Calculated properties

Formula  Case  Method  Remark  Result
bare Cu(111)  reaction [C6H5N]H* + AlEt3 → [C6H5N]AlEt2* + C2H6 (AlEt3 = triethylaluminium) at a full inhibitor layer of aniline (bound by aniline → C6H6N* + ½ H2; 5.4 per nm²), 1.48 nm² cell, gas at 10 Pa  transition-state theory on rev-vdW-DF2//r²SCAN+rVV10  not checked against measurements; a lower path may exist; from a constrained structure, not a true saddle; the final products' energy is unknown; with estimated vibrations  log10 of the net rate per site in s⁻¹, ignoring competing reactions (150 °C) -59.4; log10 of the net rate per site in s⁻¹, ignoring competing reactions (250 °C) -48.4; log10 of the net rate per site in s⁻¹, ignoring competing reactions (350 °C) -40.9
dried non-crystalline SiO2 featuring exposed, strained Si sites and free OH groups at an areal density of 1.4 nm⁻²  reaction O-H* + Hf(NMe2)4 → O-Hf(NMe2)3* + HNMe2 (Hf(NMe2)4 = tetrakis(dimethylamido)hafnium) at a full inhibitor layer of aniline (bound by aniline → C6H6N* + H*; 1.4 per nm²), 1.45 nm² cell, gas at 10 Pa  transition-state theory on ωB97M-V//r²SCAN+rVV10  not checked against measurements; from a constrained structure, not a true saddle; one patch of a glass that a learned potential made; the slab has a lower form; with estimated vibrations  log10 of the net rate per site in s⁻¹, ignoring competing reactions (150 °C) 1.5; log10 of the net rate per site in s⁻¹, ignoring competing reactions (250 °C) 3.5; log10 of the net rate per site in s⁻¹, ignoring competing reactions (350 °C) 3.0
amorphous HfO2 surface bearing 6.7 OH groups per nm²  reaction [C3H7O]* + Hf(NMe2)4 → NMe2* + [C3H7O]Hf(NMe2)3 (Hf(NMe2)4 = tetrakis(dimethylamido)hafnium) at a full inhibitor layer of isopropanol (bound by iPrOH + OH* → C3H7O* + H2O; 5.0 per nm²), 1.19 nm² cell, gas at 10 Pa  transition-state theory on HSE06-D3(BJ)//r²SCAN+rVV10  not checked against measurements; from a constrained structure, not a true saddle; one patch of a glass that a learned potential made; the separated products may be too high; the top may be a constrained point on the way into the layer; with estimated vibrations  log10 of the net rate per site in s⁻¹, ignoring competing reactions (150 °C) -33.5; log10 of the net rate per site in s⁻¹, ignoring competing reactions (250 °C) -28.5; log10 of the net rate per site in s⁻¹, ignoring competing reactions (350 °C) -25.2
O-covered TiN(111) (1 ML O in the sites the next N layer would occupy), 1/3 of the O carrying H  reaction O-H* + Ru(C6H6)(chd) → O-Ru(chd)(C6H6·H)* (Ru(C6H6)(chd) = (benzene)(1,3-cyclohexadiene)ruthenium), 0.93 nm² cell, gas at 10 Pa  transition-state theory on rev-vdW-DF2//r²SCAN+rVV10  this method missed its lab check on sticking probabilities; the product can fall back, so it assumes a further step that takes 1 s; with estimated vibrations  log10 of the net rate per site in s⁻¹, ignoring competing reactions (150 °C) -26.2; log10 of the net rate per site in s⁻¹, ignoring competing reactions (250 °C) -24.0; log10 of the net rate per site in s⁻¹, ignoring competing reactions (350 °C) -22.4; log10 of the net rate per site in s⁻¹, ignoring competing reactions (450 °C) -21.3
rutile SnO2(110) bearing 4.7 on-top (terminal) OH and 4.7 bridging OH per square nanometre  reaction Ru(tmm)(CO)3 → Ru(tmm)(CO)2* + CO (Ru(tmm)(CO)3 = tricarbonyl(trimethylenemethane)ruthenium), 1.29 nm² cell, gas at 10 Pa  transition-state theory on HSE06-D3(BJ)//r²SCAN+rVV10  r2SCAN+rVV10 missed its lab check on sticking probabilities; sensitive to the slab's thickness; with estimated vibrations  log10 of the net rate per site in s⁻¹, ignoring competing reactions (150 °C) -13.2; log10 of the net rate per site in s⁻¹, ignoring competing reactions (250 °C) -10.6; log10 of the net rate per site in s⁻¹, ignoring competing reactions (350 °C) -8.9; log10 of the net rate per site in s⁻¹, ignoring competing reactions (450 °C) -7.6
bare (0001) face of ruthenium  reaction HfCl4 → HfCl3* + Cl* at a full inhibitor layer of butyltrihydroxysilane (bound by Si(nBu)(OH)3 → SiC4H11O3* + ½ H2; 5.1 per nm²), 1.57 nm² cell, gas at 10 Pa  transition-state theory on rev-vdW-DF2//r²SCAN+rVV10  not checked against measurements; from a constrained structure, not a true saddle; the inhibitors move aside, over an unknown barrier; the product can fall back, so it assumes a further step that takes 1 s; the top may be a constrained point on the way into the layer; the top of the way in, as none of the reaction's own was located; with estimated vibrations  log10 of the net rate per site in s⁻¹, ignoring competing reactions (150 °C) -11.9; log10 of the net rate per site in s⁻¹, ignoring competing reactions (250 °C) -12.2; log10 of the net rate per site in s⁻¹, ignoring competing reactions (350 °C) -12.3
a-Si3N4 with 4.3 NH2/nm² and 4.3 NH/nm²  reaction [C5H7O2]* + Ru(cymene)(chd) → [C5H7O2]Ru(cymene)* + chd (Ru(cymene)(chd) = (1,3-cyclohexadiene)(p-cymene)ruthenium) at a full inhibitor layer of acetylacetone (enol) (bound by Hacac + NH2* → C5H7O2* + NH3; 3.4 per nm²), less one molecule per cell,, 1.16 nm² cell, gas at 10 Pa  transition-state theory on HSE06-D3(BJ)//r²SCAN+rVV10  not checked against measurements; a spectator ligand has slipped on or left its metal; crowded by its periodic images; from a constrained structure, not a true saddle; its edge-sharing tetrahedra may be unusually reactive; one patch of a glass that a learned potential made; the products lie above the transition state; the slab has a lower form; with estimated vibrations  log10 of the net rate per site in s⁻¹, ignoring competing reactions (150 °C) -26.3; log10 of the net rate per site in s⁻¹, ignoring competing reactions (250 °C) -21.5; log10 of the net rate per site in s⁻¹, ignoring competing reactions (350 °C) -18.1
W(110), with half a layer of O in threefold hollows (2×1)  reaction HfCl4 → HfCl3* + Cl* at a full inhibitor layer of (dimethylamino)trimethylsilane (bound by SiMe3(NMe2) → SiC3H9* + C2H6N*; 1.2 per nm²), 1.70 nm² cell, gas at 10 Pa  transition-state theory on rev-vdW-DF2//r²SCAN+rVV10  not checked against measurements; a higher saddle may lie on the way; no saddle was found; the product can fall back, so it assumes a further step that takes 1 s; the products lie above the transition state; with estimated vibrations  log10 of the net rate per site in s⁻¹, ignoring competing reactions (150 °C) -2.8; log10 of the net rate per site in s⁻¹, ignoring competing reactions (250 °C) -3.1; log10 of the net rate per site in s⁻¹, ignoring competing reactions (350 °C) -4.7
amorphous WO3 with 4.1 OH per nm² (a model of tungsten's native oxide), carrying the product of MoF6 → MoF5* + F*  reaction MoF5* + H2 → MoHF4* + HF, 1.46 nm² cell, gas at 10 Pa  transition-state theory on HSE06-D3(BJ)//r²SCAN+rVV10  not checked against measurements; a higher saddle may lie on the way; an unconfirmed saddle; one patch of a glass that a learned potential made; the precursor's own reaction is doubtful  log10 of the net rate per site in s⁻¹, ignoring competing reactions (150 °C) -15.8; log10 of the net rate per site in s⁻¹, ignoring competing reactions (250 °C) -12.4; log10 of the net rate per site in s⁻¹, ignoring competing reactions (350 °C) -10.0; log10 of the net rate per site in s⁻¹, ignoring competing reactions (450 °C) -8.3
amorphous MoO3 with 4.1 OH per nm² (a model of molybdenum's native oxide)  reaction Ru(tmm)(CO)3 → Ru(tmm)(CO)2* + CO (Ru(tmm)(CO)3 = tricarbonyl(trimethylenemethane)ruthenium) at a full inhibitor layer of (dimethylamino)trimethylsilane (bound by SiMe3(NMe2) + H* → SiC3H9* + C2H7N; 2.7 per nm²), 1.46 nm² cell, gas at 10 Pa  transition-state theory on r²SCAN+rVV10  not checked against measurements; one patch of a glass that a learned potential made; with estimated vibrations  log10 of the net rate per site in s⁻¹, ignoring competing reactions (350 °C) -12.5
bare (110) face of molybdenum  reaction MoO2Cl2 → MoO2Cl* + Cl* at a full inhibitor layer of butyltrihydroxysilane (bound by Si(nBu)(OH)3 → SiC4H11O3* + ½ H2; 5.2 per nm²), 1.54 nm² cell, gas at 10 Pa  transition-state theory on r²SCAN+rVV10  not checked against measurements; from a constrained structure, not a true saddle; includes a rearrangement of the surface; the adsorbed precursor is ionized, so this holds only at about one per cell; the inhibitors move aside, over an unknown barrier; the product can fall back, so it assumes a further step that takes 1 s; the reference layer relaxed to a lower form; the top may be a constrained point on the way into the layer; with estimated vibrations  log10 of the net rate per site in s⁻¹, ignoring competing reactions (250 °C) -21.2; log10 of the net rate per site in s⁻¹, ignoring competing reactions (400 °C) -19.7; log10 of the net rate per site in s⁻¹, ignoring competing reactions (550 °C) -18.7
amorphous Al2O3 surface bearing 7.2 OH groups per nm²  reaction O-H* + MoCl5 → O-MoCl4* + HCl at a full inhibitor layer of FC6H4NH2 (bound by FC6H4NH2 + OH* → C6H5NF* + H2O; 3.6 per nm²), 1.11 nm² cell, gas at 10 Pa  transition-state theory on optB88-vdW//r²SCAN+rVV10  not checked against measurements; from a constrained structure, not a true saddle; one patch of a glass that a learned potential made; the adsorbed precursor is ionized, so this holds only at about one per cell; the slab has a lower form; with estimated vibrations  log10 of the net rate per site in s⁻¹, ignoring competing reactions (250 °C) -8.9; log10 of the net rate per site in s⁻¹, ignoring competing reactions (400 °C) -7.5; log10 of the net rate per site in s⁻¹, ignoring competing reactions (550 °C) -6.5
(0001)-oriented hexagonal La2O3 with a hydroxyl-terminated surface carrying 10.0 OH sites per nm²  reaction [C4H9S]* + HfCl4 → Cl* + [C4H9S]HfCl3 at a full inhibitor layer of butanethiol (bound by BuSH + OH* → C4H9S* + H2O; 5.8 per nm²), less one molecule per cell,, 1.20 nm² cell, gas at 10 Pa  transition-state theory on HSE06-D3(BJ)//r²SCAN+rVV10  not checked against measurements; from a constrained structure, not a true saddle; other bonds change too; the slab has a lower form; the surface has many forms, and lower ones may exist; the true top may be higher; with estimated vibrations  log10 of the net rate per site in s⁻¹, ignoring competing reactions (150 °C) -4.1; log10 of the net rate per site in s⁻¹, ignoring competing reactions (250 °C) -3.8; log10 of the net rate per site in s⁻¹, ignoring competing reactions (350 °C) -3.6